DFT results

Ba₄SSe₃ in Cmmm, #65 / PBEsol+D3(BJ) (remark: doubtful: it includes the strain energy of another functional's geometry) / enthalpy of formation -2.10 eV atom⁻¹